Simulation summary

crystal; symmetry; system; theory; result
monoclinic Sn2Ge5C; Pm, #6; neutral Ge-site vacancy (site 4 of 5), simulation box of 32 atoms; DFT-PBEsol; density of states within about 0.4 eV of the Fermi level 0.252 states/eV per atom
monoclinic NpSe3; P2_1/m, #11; -; HSE06+D3(BJ); largest spin moment on one atom 3.095 μB